[harmonic transition-state theory on optB88-vdW//rev-vdW-DF2] reaction Rh(MeCp)(chd)* → Rh(cyclo[CH2CHCHCHCHCH])(MeCp)* + H* on Rh(211) precovered with 7.9 O per nm², 1.78 nm² cell, chd: 1,3-cyclohexadiene (remark: the same calculation in rev-vdW-DF2 missed its lab check on clean surfaces' barriers; the surface itself rearranges; the layer rearranges into a higher form than its reference, and a lower one may exist; may be too fast, as any rise to the separated fragments isn't counted): log10 of the reactive sticking coefficient at 300 °C, neglecting site blocking by the layer = -5.5
[harmonic transition-state theory on r2SCAN+rVV10//rev-vdW-DF2] the reaction SiH3Cl* → SiH3* + Cl* on Si-terminated tetragonal WSi2(112) precovered with 16.9 F per nm², 1.24 nm² cell (remark: the same calculation in rev-vdW-DF2 missed its lab check on clean surfaces' barriers; the layer has a lower arrangement that the search missed; the surface itself rearranges; the layer rearranges into a higher form than its reference, and a lower one may exist; may include a further rebuilding of the surface): log10 of the reactive sticking coefficient at 300 °C, neglecting site blocking by the layer = -38.5